| Compound | Symmetry | System | Method | Remark | max. displacement of host atoms [Å] |
|---|---|---|---|---|---|
| Fe₄Co₂PtNi | P4/mmm, no. 123 | neutral interstitial H atom (Hᵢ), 32-atom supercell | DFT-PBEsol | - | 0.058 |
| HfTiSe₃Te | P2₁/m, no. 11 | neutral interstitial Cu atom (Cuᵢ), 24-atom supercell | r2SCAN+D3(BJ) | - | 0.067 |
| Sr₂Ga₃ | Cmcm, no. 63 | neutral interstitial H atom (Hᵢ), 50-atom supercell | DFT (r2SCAN) | - | 0.208 |
| Ta₄SnC₂As | P6̄m2, no. 187 | neutral Ta self-interstitial (Taᵢ), 32-atom supercell | DFT (r2SCAN) | - | 1.975 |
| Ti₃ZnN | P6₃/mmc, no. 194 | neutral interstitial H atom (Hᵢ), 30-atom supercell | DFT (r2SCAN) | - | 0.093 |
| Mo₄SSe₆Te | P3m1, no. 156 | neutral Se self-interstitial (Seᵢ), 48-atom supercell | r2SCAN+D3(BJ) | doubtful: the cells may differ in a second way, such as a distortion that only some of them made, so their differences needn't come from the stated change | 1.608 |
| HgCr₂O₄ | I4₁/amd, no. 141 | neutral interstitial H atom (Hᵢ), 28-atom supercell | DFT (r2SCAN) | - | 0.879 |
| CsMnVCl6 | P312 | neutral O interstitial, 27-atom cell | DFT (r2SCAN) | - | 0.100 |
| In5AlP6 | C2 | neutral P interstitial, 36-atom cell | DFT (r2SCAN) | - | 1.328 |
| SrSbAsO₆ | P312, no. 149 | neutral O self-interstitial (Oᵢ), 27-atom supercell | DFT (r2SCAN) | - | 0.691 |
| BaPtAs₂O₈ | C2/m, no. 12 | neutral interstitial Ar atom (Arᵢ), 36-atom supercell | hybrid DFT (HSE06) | - | 0.382 |
| BeZnTe₂ | P4̄m2, no. 115 | neutral interstitial H atom (Hᵢ), 32-atom supercell | DFT (r2SCAN) | - | 0.575 |